Calculated properties

[r2SCAN on PBEsol geometries] hexagonal elemental ruthenium (Ru) (space group P6₃/mmc, #194), tungsten atoms randomly occupying ruthenium lattice sites, defect-to-lattice-site ratio 3.1:100: estimated relative weight of Ru states in the Fermi-level PDOS = 98 %, estimated relative weight of W states in the Fermi-level PDOS = 2 %
[r2SCAN on PBEsol geometries] tetragonal copper dialuminide (CuAl₂) (space group I4/mcm, #140), zirconium atoms randomly occupying aluminum lattice sites, 6.2 defects per 100 lattice sites, i.e. 9% of the Al sublattice (remark: many defects may have changed form on relaxing; not fully relaxed): estimated relative weight of Cu states in the Fermi-level PDOS = 45 %, estimated relative weight of Al states in the Fermi-level PDOS = 30 %, estimated relative weight of Zr states in the Fermi-level PDOS = 25 %